Task: estimate the r2SCAN+rVV10 result for a Si interstitial defect in triclinic Ge$_{4}$Se$_{3}$S (No. 2) (an ordered alloy).
Answer: distance between Si and its nearest neighbor S in the +4 charge state 2.14 Å, distance between Si and its nearest neighbor S in the +2 charge state 2.14 Å, distance between Si and its nearest neighbor S in the 0 charge state 2.13 Å and distance between Si and its nearest neighbor S in the -2 charge state 2.11 Å

Task: estimate the r2SCAN result for O on N's site near the interface of Si3N4 on the polar faces of GaN (3.9 Å into the GaN from interface 1, the Ga face, (0001), of GaN against Si3N4) (remark: one site in one model; shallow levels aren't counted).
Answer: charge state with the lowest formation energy at every Fermi level in the GaN gap 1 e

Q: What does DD-r2SCAN give for the vacancy–Be complex (V$_{As}$–Be$_{Ga}$) in gallium arsenide GaAs (in its lowest form at each charge)?
A: The E(2+/0) - E$_{VBM}$ is 0.26 eV, the ∂(ε(+2/0) − E$_{VBM}$)/∂P is -90 meV/GPa and the pressure dependence of the (+2/0) level depth below E$_{C}$, d(E$_{C}$ − E$_{T}$)/dP is 204 meV/GPa.

Task: estimate the HSE06 result for the Y–Si complex (Y$_{Hf}$–Si$_{Hf}$) in polar orthorhombic HfO$_{2}$ (No. 29) (charge 0, spin 1/2, about C1 symmetry) (remark: a lower, rearranged state exists; the electron may be partly the host's own).
Answer: spin population summed over all Hf atoms -0.03 electrons, spin population summed over all O atoms 1.03 electrons, spin population summed over all Si atoms 0.00 electrons and spin population summed over all Y atoms 0.00 electrons

Q: What does G0W0@ωB97X-D3(BJ)//ωB97X-D3(BJ) give for gaseous Pd(allyl)2 (name: bis(allyl)palladium) (remark: not checked against measurements)?
A: The vertical ionization energy from occupied level 13 (counted from the HOMO, degenerate levels as one) is 16.4 eV, the vertical ionization energy from occupied level 14 (counted from the HOMO, degenerate levels as one) is 18.5 eV, the vertical ionization energy from occupied level 15 (counted from the HOMO, degenerate levels as one) is 21.6 eV and the vertical ionization energy from occupied level 16 (counted from the HOMO, degenerate levels as one) is 25.1 eV.

Task: estimate the r2SCAN result for an O atom (bonded to 2 In and 2 Zn; 3.29 Å from the defect) at an O vacancy with one H 4.2 Å away (charge -1; as H on metal; the missing O was bonded to 1 In and 3 Zn; the metals nearest to the vacant site are Ga at 1.5 Å, In at 1.8 Å, Zn at 2.5 Å, Zn at 2.6 Å and Zn at 3.3 Å) in amorphous mixed oxide of indium, gallium and zinc in the atomic proportions 1:1:4 (remark: such values missed their lab check; a learned potential made the glass; metals trap two of the electrons, and in HSE06 such forms are almost never as stable as charge +1).
Answer: ¹⁷O quadrupole coupling C_Q (eQV_zz/h) -2.17 MHz and η$_{Q}$ 0.59

Task: estimate the HSE06 ΔSCF on r2SCAN geometries result for Be on Al's site next to Ge on Al's site in wurtzite AlN (P63mc) (charge 0, atom: Be with 4 N at 1.80 to 1.92 Å, part of the defect) (remark: such values missed their lab check, which had only other elements).
Answer: Be 1s BE shift referenced to the beryllium-on-aluminum defect with charge -1 0.57 eV

Q: What does RPBE//rev-vdW-DF2 give for AlH adsorbed on Al/Cu-terminated θ-CuAl2(101) (remark: the same calculation in rev-vdW-DF2 missed its lab check)?
A: The reaction energy for formation from Al(s) and H$_{2}$(g) is 0.10 eV.

Task: estimate the HSE06 result for a regular N atom (as a self-trapping site) near the interface of SiO2 on Si3N4 (3.1 Å into the amorphous Si3N4 from interface 1, at a site bonded to 3 Si) (remark: one site in one model; shallow levels aren't counted).
Answer: most stable defect charge state with the Fermi energy at the amorphous Si$_{3}$N$_{4}$ valence-band edge 0.00 e and stable charge state with the Fermi level at the conduction band minimum of a-Si$_{3}$N$_{4}$ -2 e

Q: What does LC-ωPBE-D3(BJ)/SMD//B3LYP-D4 give for scission of the silicon–oxygen bond of Si(OH)$_{3}$-OB(OH)$_{2}$, a cluster model of borosilicate glass, by a pair of HF molecules in water (3 further explicit waters, etchant at 1 mol/L, its parts already together, an alternative to the lowest path found, associative path) (remark: this method missed its lab check)?
A: The largest free energy barrier at 25 °C measured from the reactants or any preceding minimum is 61.8 kJ/mol.

Q: What does r2SCAN give for an O atom (bonded to 1 In and 2 Ga; 3.92 Å from the defect) at interstitial H (charge -1; as a hydroxyl; nearest metals Ga at 2.3 Å, Ga at 2.5 Å, In at 2.6 Å, Ga at 2.6 Å and In at 2.9 Å) in amorphous oxide of In and Ga in the atomic ratio 1:1 (remark: not checked against measurements; a learned potential made the glass; metals trap two of the electrons, and in HSE06 such forms are almost never as stable as charge +1; includes a lasting rearrangement of the glass; without the cell's charged background, about 0.2 eV higher per unit of positive charge; with the core hole its sign may differ)?
A: The initial-state ΔBE(O 1s) vs. the O mean in the defect-free film is -0.20 eV and the initial-state oxygen 1s core-electron binding energy minus that of the same atom without the defect is -0.11 eV.

Task: estimate the LAK with a full core hole on r2SCAN geometries result for an O atom (neighbours Zn at 1.89 Å (which has 5 O), Ga at 1.92 Å (4 O), Zn at 1.97 Å (4 O), In at 2.45 Å (6 O); 3.93 Å from the defect) at an O vacancy (charge +2; the missing O was bonded to 2 In, 1 Ga and 1 Zn; nearest metals In at 2.2 Å, Ga at 2.3 Å, In at 2.3 Å, Zn at 2.9 Å and Zn at 3.4 Å) in amorphous mixed oxide of indium, gallium and zinc in the atomic proportions 2:1:3 (remark: such values missed their lab check; a learned potential made the glass; includes a lasting rearrangement of the glass).
Answer: O K-edge XANES onset shift (same atom, with defect minus without) -0.04 eV and O K-edge absorption centroid shift relative to the same atom without the defect 0.13 eV